Fe-Rh-Au-Ga compound FeRh₄AuGa₂ (space group P4/mmm) by MGGAC -> net magnetic moment μ 0.6 μB/atom
Co-Pt-Ni-Ag compound CoPtNi₂Ag₄ (space group I4mm) by EAM (force field) -> atomic volume 15 Å3/atom
Yb₂CN₂Cl₂ (space group C2/m) by r2SCAN -> softest optical mode frequency at q = 0 (negative if unstable) 78.15 cm^-1
Cr3Se4 (space group P-1), +1.5% biaxial strain in the (001) plane by PET-OMat-S (machine-learned potential) (remark: doubtful) -> atomic volume 20 Å3/atom
U-Cu-In compound U₂Cu₂In (space group P4/mbm) by PBEsol (remark: not the ground state) -> atomic volume 19 Å3/atom
niobium chromium carbide (NbCr₃C₄) (space group Fmm2) by r²SCAN+rVV10 (remark: doubtful: it includes the strain energy of another functional's geometry) -> formation energy from the elements 0.0 eV/atom
ordered Hf₀.₅Ti₀.₅Au (space group C2/m), uniaxially strained by +2.4% along [100] by PBEsol -> density of electronic states g(E) within roughly 0.2 eV on either side of the Fermi level 0.761 states/eV per atom, DOS spin polarization near EF 21.35 %, largest atomic spin magnetic moment 0.905 μB, strain energy 2.026 meV/atom, uniaxial stress (+ tensile, − compressive) 1.629 GPa
Ir-In-Sn compound Ir₄In₃Sn₃ (space group P2/m) by r2SCAN -> ρ 12.53 g/cm3, mean nearest-neighbour distance 2.714 Å, lattice parameter a 5.559 Å, lattice constant b 4.492 Å, c-axis length 7.796 Å, β angle of the conventional unit cell 90.13 deg
RbCuGeF6 (space group P312) by r2SCAN -> electron band mass 0.65 m_0
K2PdO2 (space group Cmc21) by revTPSS -> electron band mass 2.00 m_0
SnCl₃Br (space group Pmn2₁), under 0.5 GPa by TASK -> harmonic mean of the directional hole effective masses 2.480 m_0
CoOF (space group P4₁2₁2), ↑↑↓↓ spin order by LDA (remark: doubtful) -> energy relative to the state initialized with parallel spins 20.61 meV per Co atom
Al-Y-Ag compound AlYAg₂ (space group Fm-3m) by LDA -> single-crystal elastic constant C44 29.65 GPa, Hill-averaged Poisson ratio 0.401, polycrystalline longitudinal elastic wave velocity vl 4.397 km/s, vt (polycrystal) 1.789 km/s, Debye characteristic temperature from elastic data 228.3 K
ZrTa3Sn2 (space group Fmm2) by PET-OMAD-S (machine-learned potential) -> softest optical mode frequency at q = 0 (negative if unstable) 42.39 cm^-1
Pb₄SnSe₂Te₃ (space group R3m), under 2 GPa by HSE06 -> calculated band-gap energy 0.6 eV
C₂H₇N₃O₂ (space group P-1) by DD-r²SCANH -> calculated minimum vertical band gap 7.327 eV